Calculations on 2H-tungsten ditelluride in P63/mmc, No. 194 with HSE06 hybrid DFT yield a computed smallest valence-to-conduction band gap at the same k-point of 1.344 eV.

With DFT (PBEsol), we obtain for a nanosheet of ordered As2Se1.5S1.5 a computed smallest valence-to-conduction band gap at the same k-point of 1.875 eV.

With DFT (PBEsol), we obtain for a nanosheet of Bi2P2SeS3Te2 a computed smallest valence-to-conduction band gap at the same k-point of 0.565 eV.

With HSE06@PBE, we obtain for trigonal ordered Ge0.25Si0.75O2 in P3, No. 143 (biaxially strained by +2% in the (10-10) plane) a computed smallest valence-to-conduction band gap at the same k-point of 6.197 eV.